Calculations on substitutional F on the O site (F(O)) (next to 1 Fe and 1 Mn) in Sr3MnFeO7 in I4mm (1 in 28) with r2SCAN meta-GGA (remark: doubtful) yield a substitutional energy of -2.14 eV.
Calculations on substitutional Ca on the Na site (Ca(Na)) (site 2 of 2) in Na3Sn2F6Cl in R-3c (1 in 6) with SevenNet-l3i5 (machine-learned potential) yield a substitutional energy of -1.74 eV.
With r2SCAN meta-GGA, we obtain for substitutional N on the O site (N(O)) in CrSnO2 in R-3m (1 in 14) (remark: doubtful) a substitutional energy of 3.24 eV.
With N12, we obtain for substitutional Ga on the Al site (Ga(Al)) in LaYAl2 in P4/mmm (1 in 16) (remark: doubtful: it includes the strain energy of another functional's geometry) a substitutional energy of -0.39 eV.
Calculations on substitutional vanadium on the Hf site in Al4Hf2NbC6 in R-3m (1 in 8) with SevenNet-l3i5 (machine-learned potential) yield a substitutional energy of 2.12 eV.
Calculations on substitutional P on the Te site (P(Te)) in Ag2SnSe2Te in Cm (1 in 6) with SevenNet-l3i5 (machine-learned potential) yield a substitutional energy of 0.56 eV.
Calculations on substitutional Mo on the Ta site (Mo(Ta)) in TiSi3TaC5 in P3m1 (1 in 4) with BEEF-vdW (remark: doubtful: it includes the strain energy of another functional's geometry) yield a substitutional energy of 0.76 eV.
With rVV10, we obtain for substitutional Br on the Se site (Br(Se)) (6-fold site) in Sb2Se2Te in R3m (1 in 14) a substitutional energy of -0.30 eV.
Calculations on substitutional W on the Ta site (W(Ta)) in TaNi6Ga in P4/mmm (1 in 4) with r2SCAN meta-GGA yield a substitutional energy of 1.33 eV.
Calculations on substitutional Pb on the Ag site (Pb(Ag)) in Ti3Ag2 in I4/mmm (1 in 18) with r2SCAN-L (remark: doubtful: it includes the strain energy of another functional's geometry) yield a substitutional energy of 0.14 eV.
With r2SCAN meta-GGA, we obtain for Zn substituting for Cu in TaIrCu4 in F-43m (1 in 16) a substitutional energy of -0.22 eV.
With GGA-PBEsol, we obtain for substitutional Mg on the In site (Mg(In)) (next to 2 P and 2 Sb) in In2Ga3P2Sb3 in Cm (1 in 6) (remark: doubtful) a substitutional energy of -0.38 eV.
Calculations on Sn substituting for Ga in CaZn3Ga in I4mm (1 in 5) with DFT-LDA (remark: doubtful: it includes the strain energy of another functional's geometry) yield a substitutional energy of 0.20 eV.
Calculations on substitutional Fe on the Ni site (Fe(Ni)) (next to 8 Ni and 5 Si) in IrNi3Si2 in Pmc2_1 (1 in 12) with MACE-MPA-0 (machine-learned potential) yield a substitutional energy of 0.39 eV.
With GGA-PBEsol, we obtain for Zn substituting for Cu (site 2 of 2) in Cu3TaSe2Te2 in Cmm2 (1 in 12) a substitutional energy of 0.81 eV.
Calculations on substitutional Hg on the Na site (Hg(Na)) in NaInGe in F-43m (1 in 8) with r2SCAN+SOC yield a substitutional energy of 1.46 eV.
With PET-OMat-S+D3(BJ) (machine-learned potential), we obtain for substitutional As on the Se site (As(Se)) in CdHg3SeTe3 in R3m (1 in 4) a substitutional energy of 1.07 eV.
With HSE06 hybrid DFT, we obtain for substitutional Ge on the Si site (Ge(Si)) (next to 1 Ir, 4 Ni and 4 Pd) in IrPdNi2Si2 in P4mm (1 in 8) (remark: doubtful: it includes the strain energy of another functional's geometry) a substitutional energy of 0.76 eV.
With r2SCAN meta-GGA, we obtain for Sn substituting for As (site 1 of 3) in In2Ga3As3Sb2 in Cm (1 in 9) (remark: doubtful) a substitutional energy of 1.14 eV.
With SevenNet-0 (machine-learned potential), we obtain for As substituting for Se in chalcopyrite CuInSe2 in I-42d (1 in 16) a substitutional energy of 0.77 eV.
With HSE06 hybrid DFT, we obtain for substitutional Gd on the Ba site (Gd(Ba)) in cubic perovskite BaNbO3 (1 in 8) (remark: doubtful: it includes the strain energy of another functional's geometry) a substitutional energy of 1.46 eV.
With PET-OMAD-S (machine-learned potential), we obtain for As substituting for Au in Hf4AuGeN2 in P-6m2 (1 in 4) a substitutional energy of -0.23 eV.
With r2SCAN meta-GGA, we obtain for substitutional Au on the Cu site (Au(Cu)) in Cu3Zn in Pm-3m (1 in 24) a substitutional energy of -0.13 eV.
Calculations on In substituting for Bi (site 4 of 4) in Bi8Te3 in C2/m (1 in 24) with OFR2 (remark: doubtful: it includes the strain energy of another functional's geometry) yield a substitutional energy of 0.58 eV.